First-principles data

Calculations on Ru(0001) with adsorbed N(CH3)3 with optB88-vdW//rev-vdW-DF2 (remark: the same calculation in rev-vdW-DF2 missed its lab check on binding energies) yield an adsorption free energy in the harmonic approximation at 200 °C and 10 Pa of -0.07 eV, an adsorption free energy in the harmonic approximation at 300 °C and 10 Pa of 0.19 eV and an adsorption free energy in the harmonic approximation at 400 °C and 10 Pa of 0.44 eV.
With r2SCAN+rVV10//rev-vdW-DF2, we obtain for MoOCl3 adsorbed on Si-terminated tetragonal MoSi2(112) (remark: the same calculation in rev-vdW-DF2 missed its lab check on binding energies; some starts fell apart, so it may be short-lived) an adsorption free energy in the harmonic approximation at 200 °C and 10 Pa of -1.84 eV, an adsorption free energy in the harmonic approximation at 300 °C and 10 Pa of -1.53 eV and an adsorption free energy in the harmonic approximation at 400 °C and 10 Pa of -1.22 eV.
With r2SCAN+rVV10//rev-vdW-DF2, we obtain for SiI3CH3* on Si-terminated TiSi2(021) (C49 phase, cell with a < c < b) (remark: the same calculation in rev-vdW-DF2 missed its lab check on binding energies) an adsorption free energy in the harmonic approximation at 200 °C and 10 Pa of 0.82 eV, an adsorption free energy in the harmonic approximation at 300 °C and 10 Pa of 1.09 eV and an adsorption free energy in the harmonic approximation at 400 °C and 10 Pa of 1.35 eV.
Calculations on MoH2(EtCp)2 adsorbed on Mo(110) with RPBE//rev-vdW-DF2 (remark: the same calculation in rev-vdW-DF2 missed its lab check on binding energies) yield an adsorption free energy in the harmonic approximation at 200 °C and 10 Pa of -0.92 eV, an adsorption free energy in the harmonic approximation at 300 °C and 10 Pa of -0.63 eV and an adsorption free energy in the harmonic approximation at 400 °C and 10 Pa of -0.34 eV.